Task: estimate the r2SCAN molecular dynamics result for one impact of a neutral 50 eV Ar atom on adsorbate-free Mo(110) (projectile launched perpendicular to the surface, aimed to miss top-layer molybdenum by 0.87 Å and molybdenum 2.1 Å deep by 0.84 Å, 0 K substrate, depths taken from the highest host atom, negative above it) (remark: one trajectory, not a mean).
Answer: distance from the impinging particle to its closest neighbor after 24.2 fs of simulation time 1.49 Å, distance from the impinging particle to its closest neighbor after 30.9 fs of simulation time 1.75 Å, distance from the impinging particle to its closest neighbor after 55.4 fs of simulation time 2.44 Å, distance from the impinging particle to its closest neighbor after 66.4 fs of simulation time 3.02 Å, distance from the impinging particle to its closest neighbor after 77 fs of simulation time 3.56 Å and distance from the impinging particle to its closest neighbor after 98 fs of simulation time 4.59 Å

Q: What does r2SCAN molecular dynamics give for one impact of a neutral 25 eV F atom on adsorbate-free Cu(111) (projectile launched perpendicular to the surface, aimed to miss one top-layer copper atom by 0.71 Å and another by 1.90 Å, 0 K target, depths taken from the highest host atom, negative above it) (remark: one trajectory, not a mean)?
A: The distance from the impinging particle to its closest neighbor after 23.3 fs of simulation time is 1.42 Å, the distance from the impinging particle to its closest neighbor after 29.8 fs of simulation time is 1.62 Å, the distance from the impinging particle to its closest neighbor after 41.6 fs of simulation time is 1.84 Å, the distance from the impinging particle to its closest neighbor after 53.7 fs of simulation time is 2.36 Å, the distance from the impinging particle to its closest neighbor after 66.5 fs of simulation time is 3.19 Å and the distance from the impinging particle to its closest neighbor after 80 fs of simulation time is 3.71 Å.